- F-terminated MgO(111) (initial bridging fluorine coverage 13.1 nm⁻²) with 1.1 O per nm² exchanged for 2 F each, reaction O(surface) + 2 HF(g) → 2 F(surface) + H2O(g), periodic surface cell, 0.92 nm² in area: HSE06//r2SCAN+rVV10 (remark: not checked against measurements; a rebuilt layer, which a real surface needn't reach) mean reaction energy between zero coverage and this coverage -0.17 eV
- H adsorbed on clean Cu(100), coverage 11.8 nm⁻², reaction H(g) → H(surface), periodic surface cell, 1.01 nm² in area: RPBE//r2SCAN+rVV10 (remark: r2SCAN+rVV10 missed its lab check) mean reaction energy between zero coverage and this coverage -2.31 eV
- initially bare rutile TiO2(110), after replacing 2.6 O per nm² by 2 Br each, reaction O(surface) + 2 HBr(g) → 2 Br(surface) + H2O(g), 1.15 nm² cell: rev-vdW-DF2//r2SCAN+rVV10 (remark: not checked against measurements; a rebuilt layer, which a real surface needn't reach; sensitive to the slab's thickness) mean reaction energy between zero coverage and this coverage -0.90 eV, mean energy of reaction for raising the coverage from 1.7 per nm² to this value -0.54 eV
- β-Si3N4(0001) with 6.0 NH2 and 6.0 NH per nm², in which Br has replaced 4.0 NH2 per nm², reaction NH2(surface) + 1/2 Br2(g) → Br(surface) + 1/2 N2(g) + H2(g), periodic surface cell, 1.50 nm² in area: RPBE//r2SCAN+rVV10 (remark: not checked against measurements) mean reaction energy between zero coverage and this coverage 0.00 eV